Simulation summary

The H-O pair (interstitial H and interstitial O) in Mo (Im-3m) (108-site supercell, 2.38 Å apart, sharing 1 host neighbour, H beside 4 Mo, O beside 4 Mo) was studied in RPBE on rescaled r²SCAN geometries (remark: not checked against measurements), where its E<sub>bind</sub> (> 0 attractive, < 0 repulsive) equals 0.229 eV.
A pair of carbon and oxygen interstitials in Rh (Fm-3m, #225) (108-site supercell, pair separation 3.33 Å, 1 common host neighbor, C coordinated by 6 Rh and O by 4 Rh) was studied in RPBE on rescaled r²SCAN geometries (remark: not checked against measurements; may not be converged with the cell's size), where its E<sub>bind</sub> (> 0 attractive, < 0 repulsive) equals -0.131 eV.